{"compound": "In₃Se₂S₂", "space_group": "C2/m", "method": "r²SCAN+rVV10", "bulk modulus [GPa]": 48}
{"compound": "kesterite copper magnesium tin selenide", "method": "r2SCAN", "bulk modulus [GPa]": 59}